First-principles data

Na2MgAs2 (P4/mbm) was studied in r²SCAN+rVV10, where its density ρ equals 3.30 g/cc, its signed distance to the hull of all other phases (positive above) equals 135 meV per atom, its cohesive energy (E_coh) equals 2.58 eV per atom and its density of states at the Fermi level equals 0.09 per eV per atom. Hf2TiN4 (hafnium titanium nitride) (No. 62) was studied in DFT (r2SCAN), where its density ρ equals 10.23 g/cc, its signed distance to the hull of all other phases (positive above) equals 54 meV per atom and its cohesive energy (E_coh) equals 6.99 eV per atom. Within r²SCAN+rVV10, Sb2SiS5 (No. 14) is found to have a density ρ of 3.34 g/cc, a signed distance to the hull of all other phases (positive above) of 47 meV per atom and a cohesive energy (E_coh) of 3.66 eV per atom. Within DFT (r2SCAN), PbGe2O6 (No. 150) is found to have a density ρ of 7.77 g/cc, a signed distance to the hull of all other phases (positive above) of 27 meV per atom and a cohesive energy (E_coh) of 4.59 eV per atom. MnP2 (Pnnm) was studied in r²SCAN+rVV10, where its density ρ equals 4.82 g/cc, its cohesive energy (E_coh) equals 3.95 eV per atom and its density of states at the Fermi level equals 0.271 per eV per atom. Within r²SCAN+rVV10, Ag2Nb2S5 (Cmcm) is found to have a density ρ of 5.18 g/cc, a signed distance to the hull of all other phases (positive above) of 146 meV per atom, a cohesive energy (E_coh) of 4.64 eV per atom and a density of states at the Fermi level of 0.13 per eV per atom. Ra2BaIrO6 (radium barium iridium oxide) (No. 87) was studied in DFT (r2SCAN), where its density ρ equals 8.57 g/cc, its signed distance to the hull of all other phases (positive above) equals -44 meV per atom and its cohesive energy (E_coh) equals 5.09 eV per atom. FeGaB (iron gallium boride) (No. 13) was studied in DFT (r2SCAN), where its density ρ equals 6.67 g/cc, its signed distance to the hull of all other phases (positive above) equals 42 meV per atom, its cohesive energy (E_coh) equals 4.70 eV per atom and its density of states at the Fermi level equals 0.38 per eV per atom. Within r²SCAN+rVV10, intermetallic Fe3Co2Ir (No. 164) is found to have a density ρ of 10.86 g/cc, a cohesive energy (E_coh) of 5.58 eV per atom and a density of states at the Fermi level of 0.554 per eV per atom. intermetallic FeCo3 (No. 123) was studied in DFT (r2SCAN), where its density ρ equals 8.63 g/cc, its signed distance to the hull of all other phases (positive above) equals 14 meV per atom, its cohesive energy (E_coh) equals 4.81 eV per atom and its density of states at the Fermi level equals 0.72 per eV per atom. CuPtMo2S6 (copper platinum molybdenum sulfide) (No. 166) was studied in r²SCAN+rVV10, where its density ρ equals 6.16 g/cc, its signed distance to the hull of all other phases (positive above) equals 240 meV per atom, its cohesive energy (E_coh) equals 4.59 eV per atom and its density of states at the Fermi level equals 0.37 per eV per atom. Within DFT (r2SCAN), Mn7Ge2Sb16 (No. 148) is found to have a density ρ of 6.54 g/cc, a cohesive energy (E_coh) of 2.88 eV per atom and a density of states at the Fermi level of 0.223 per eV per atom. Within DFT (r2SCAN), Y2ScH6 (yttrium scandium hydride) (No. 139) is found to have a density ρ of 3.91 g/cc, a signed distance to the hull of all other phases (positive above) of 17 meV per atom, a cohesive energy (E_coh) of 3.69 eV per atom and a density of states at the Fermi level of 0.23 per eV per atom. Within DFT (r2SCAN), BaCo2SnN2 (Pmmm) is found to have a density ρ of 6.38 g/cc, a signed distance to the hull of all other phases (positive above) of 285 meV per atom, a cohesive energy (E_coh) of 4.12 eV per atom and a density of states at the Fermi level of 0.31 per eV per atom. Pt2ZrSe4 (platinum zirconium selenide) (No. 11) was studied in r²SCAN+rVV10, where its density ρ equals 8.60 g/cc, its signed distance to the hull of all other phases (positive above) equals 50 meV per atom, its cohesive energy (E_coh) equals 5.00 eV per atom and its density of states at the Fermi level equals 0.16 per eV per atom. LaY2P3 (lanthanum yttrium phosphide) (No. 193) was studied in r²SCAN+rVV10, where its density ρ equals 4.52 g/cc, its signed distance to the hull of all other phases (positive above) equals 225 meV per atom, its cohesive energy (E_coh) equals 5.56 eV per atom and its density of states at the Fermi level equals 0.04 per eV per atom. Within DFT (r2SCAN), Nb7V2O9 (niobium vanadium oxide) (No. 123) is found to have a density ρ of 6.84 g/cc, a signed distance to the hull of all other phases (positive above) of 33 meV per atom, a cohesive energy (E_coh) of 6.64 eV per atom and a density of states at the Fermi level of 0.41 per eV per atom. Y2Ni2O5 (yttrium nickel oxide) (No. 14) was studied in r²SCAN+U, where its density ρ equals 5.76 g/cc and its signed distance to the hull of all other phases (positive above) equals 156 meV per atom. Within DFT (r2SCAN), Ba3LaCuAs4 (barium lanthanum copper arsenide) (No. 14) is found to have a density ρ of 5.27 g/cc, a signed distance to the hull of all other phases (positive above) of 50 meV per atom, a cohesive energy (E_coh) of 4.06 eV per atom and a density of states at the Fermi level of 0.29 per eV per atom. CrFe3B3 (Pnma) was studied in DFT (r2SCAN), where its density ρ equals 6.85 g/cc, its signed distance to the hull of all other phases (positive above) equals 45 meV per atom, its cohesive energy (E_coh) equals 5.41 eV per atom and its density of states at the Fermi level equals 0.41 per eV per atom. Within DFT (r2SCAN), Sc3ZrN (P2/m) is found to have a density ρ of 4.18 g/cc, a signed distance to the hull of all other phases (positive above) of 34 meV per atom, a cohesive energy (E_coh) of 5.36 eV per atom and a density of states at the Fermi level of 0.66 per eV per atom. Within DFT (r2SCAN), Cu2Au4O3 (Pm) is found to have a density ρ of 13.24 g/cc, a signed distance to the hull of all other phases (positive above) of 27 meV per atom, a cohesive energy (E_coh) of 3.69 eV per atom and a density of states at the Fermi level of 0.24 per eV per atom. Within DFT (r2SCAN), intermetallic Zr5FeAu2 (No. 63) is found to have a density ρ of 9.36 g/cc, a signed distance to the hull of all other phases (positive above) of 60 meV per atom, a cohesive energy (E_coh) of 5.32 eV per atom and a density of states at the Fermi level of 0.84 per eV per atom. LaTa2NbN6 (lanthanum tantalum niobium nitride) (No. 19) was studied in DFT (r2SCAN), where its density ρ equals 8.65 g/cc, its signed distance to the hull of all other phases (positive above) equals 6 meV per atom and its cohesive energy (E_coh) equals 6.84 eV per atom.